First-principles data

crystal, case, theory, remark, result
amorphous InGaZnO4 with 6.9 OH per nm², "band of the bend of OH bonded to Ga (the higher in wavenumber of 2 such; one mode per cell) at the reacting site before the step O-H* + Si(OEt)4 → O-Si(OEt)3* + EtOH, 1.2 nm² cell", PBEsol, "not checked against measurements; one small patch, and a learned potential made the glass", surface-normal component of the infrared intensity per cell 21 km/mol
uncovered (110) face of molybdenum, "band of the skeletal bend at CH bonded to two C and two Mo (mixed with the Mo-C stretch of CH bonded to two C and Mo; the lower in wavenumber of 2 such; 2 modes per cell) at the reacting site after the step aniline → NHPh* + H* (aniline dissociates at a bond to H), 1.1 nm² surface cell", PBEsol, not checked against measurements; the product may have lower forms, surface-normal component of the infrared intensity per cell 0.0 km/mol
pristine Si(100) in the p(2×2) asymmetric-dimer structure, "band of the symmetric C-H stretch of CH2 bonded to C and N (the higher in wavenumber of 2 such; one mode per cell) at the reacting site after the step Hf(NEtMe)4 → Hf(NEtMe)3* + NEtMe*, 1.2 nm² surface cell", rev-vdW-DF2, not checked against measurements; the product may have lower forms, surface-normal component of the infrared intensity per cell 0.6 km/mol
α-cristobalite SiO2(101) slab bearing 4.9 single silanols (≡Si-OH) per square nanometer of surface, "band of the C-C stretch of CH bonded to two C and Hf (mixed with the bend of CH bonded to two C and Hf; the higher in wavenumber of 2 such; 4 modes per cell) at the reacting site before the step O-Hf(C5H5)2Cl* + H2O → O-Hf(C5H5)2(OH)* + HCl (earlier: HfCp2Cl2 binds at O-H and loses Cl as HCl), 1.6 nm² surface cell", PBEsol, "not checked against measurements; rough, from few k-points", IR intensity per cell summed over both in-plane directions 4.3 km/mol
"AlN(10-10), with one NH2 on each top Al and one H on each top N", "band of the symmetric Si-C stretch of CH3 bonded to Si (the higher in wavenumber of 2 such; one mode per cell) at the reacting site after the step N-H* + SiMe3(NMe2) → N-SiMe3* + HNMe2, 0.9 nm² cell", PBEsol, "not checked against measurements; the product may have lower forms; less sure, as it couples to atoms that were held; rough, from few k-points", IR intensity per cell summed over both in-plane directions 110 km/mol
pristine Ge(100) in the p(2×2) asymmetric-dimer structure, "band of the Ge-Cl stretch of Cl bonded to Ge (one mode per cell) at the reacting site after the step MoO2Cl2 → MoO2Cl* + Cl*, 1.3 nm² surface cell", PBEsol, not checked against measurements; the product may have lower forms, surface-normal component of the infrared intensity per cell 4.7 km/mol
hydroxylated m-HfO2(-111) with 2.3 terminal and 2.3 bridging OH groups per nm², "band of the antisymmetric Mo-O stretch of O bonded to Hf and Mo (the higher in wavenumber of 2 such; 2 modes per cell) at the reacting site after the step O-H* + O-MoO2Cl* → (O)2MoO2* + HCl (earlier: MoO2Cl2 binds at O-H and loses Cl as HCl), 1.3 nm² surface cell", PBEsol, "not checked against measurements; other bonds also changed, which the equation doesn't show; the product may have lower forms", surface-normal component of the infrared intensity per cell 5.0 km/mol
bare anatase TiO2(101), "band of the Mo-O stretch of O bonded to Mo (one mode per cell) at the reacting site after the step MoO2Cl* → MoO2* + Cl* (earlier: MoO2Cl2 dissociates at its bond to Cl), 1.2 nm² cell", PBEsol, not checked against measurements; the product may have lower forms, surface-normal component of the infrared intensity per cell 68 km/mol
bare Ir(111), "band of the rock of CH3 bonded to C (mixed with the twist of CH2 bonded to C and Ir; twist of CH2 bonded to C and Zn; the highest in wavenumber of 3 such; 2 modes per cell) at the reacting site after the step ZnEt2 → ZnEt* + Et*, 1.0 nm² cell", rev-vdW-DF2, not checked against measurements; the product may have lower forms, surface-normal component of the infrared intensity per cell 0.0 km/mol
"β-Si3N4(0001) (NH2: 6.0 nm⁻², NH: 6.0 nm⁻²)", "band of the antisymmetric deformation of CH3 bonded to O (mixed with the antisymmetric deformation of CH3 bonded to C; 2 modes per cell) at the reacting site after the step N-H* + Hf(MeCp)2Me(OMe) → N-Hf(MeCp)2(OMe)* + CH4, 1.5 nm² surface cell", r2SCAN+rVV10, not checked against measurements; the product may have lower forms, surface-normal component of the infrared intensity per cell 3.6 km/mol
hydroxylated (0001)-oriented wurtzite ZnO surface with 5.6 × 10¹⁴ bridging OH/cm², "band of the bend of OH bonded to Hf and Zn (the lower in wavenumber of 2 such; one mode per cell) at the reacting site after the step O-H* + HfCl4 → O-HfCl3* + HCl, 1.1 nm² surface cell", rev-vdW-DF2, not checked against measurements; the slab has an unscreened polarization field; the product may have lower forms, surface-normal component of the infrared intensity per cell 0.8 km/mol
"hydroxylated α-Al2O3(0001), with 15.3 bridging OH per nm²", "band of the bend of OH bonded to two Al (the 3rd highest in wavenumber of 3 such; 4 modes per cell) at the reacting site after the step O-H* + O-MoF5* → (O)2MoF4* + HF (earlier: MoF6 binds at O-H and loses F as HF), 1.4 nm² cell", r2SCAN+rVV10, not checked against measurements; the product may have lower forms, surface-normal component of the infrared intensity per cell 120 km/mol
bare Ru(0001), "band of the up-and-down vibration of H bonded to three Ru (the higher in wavenumber of 2 such; 3 modes per cell) at the reacting site after the step SiH2* → SiH* + H* (earlier: SiH4 dissociates at its bond to H, then the fragment gives H to the face), 1.0 nm² cell", rev-vdW-DF2, "not checked against measurements; one H had left the Si atom beforehand, which the equation doesn't show; the product may have lower forms", surface-normal component of the infrared intensity per cell 0.7 km/mol
bare W(110), "band of the skeletal bend at CH bonded to two C and Ru (mixed with the bend of CH bonded to two C and Ru; skeletal bend at Ru bonded to five C and four W; the higher in wavenumber of 2 such; 2 modes per cell) at the reacting site after the step RuCp2 → Ru(C5H5)* + C5H5*, 1.1 nm² cell", PBEsol, not checked against measurements; the product may have lower forms, surface-normal component of the infrared intensity per cell 0.2 km/mol
GaN(10-10) fully covered with Ga–NH2 and N–H groups (one adsorbate per top-layer Ga or N), "band of the symmetric N-H stretch of weakly hydrogen-bonded NH2 bonded to Ga (2 modes per cell) at the reacting site before the step N-H* + SiMe3(NMe2) → N-SiMe3* + HNMe2, 1.0 nm² surface cell", PBEsol, "not checked against measurements; rough, from few k-points", IR intensity per cell summed over both in-plane directions 360 km/mol
(2×1)-reconstructed Si0.5Ge0.5(100) surface with each dimer atom capped by a single H, "band of the bend of SiH bonded to two Ge and Si (mixed with the bend of SiH bonded to three Ge; 5 modes per cell), 1.2 nm² surface cell", rev-vdW-DF2, not checked against measurements; one random arrangement of the alloy, surface-normal component of the infrared intensity per cell 0.5 km/mol
uncovered (111) face of rhodium, "band of the in-plane vibration of H bonded to three Rh (the higher in wavenumber of 2 such; one mode per cell) at the reacting site before the step OMe* + H* → MeOH (earlier: MeOH dissociates at a bond to H), 1.0 nm² surface cell", PBEsol, not checked against measurements, surface-normal component of the infrared intensity per cell 0.0 km/mol
"H2S/zb-ZnS(110) (one molecule per top-layer Zn, 1/3 dissociated into SH and H)", "band of the S-H stretch of hydrogen-bonded SH2 bonded to Zn (the lower in wavenumber of 2 such; one mode per cell), 1.2 nm² surface cell", rev-vdW-DF2, not checked against measurements, surface-normal component of the infrared intensity per cell 0.1 km/mol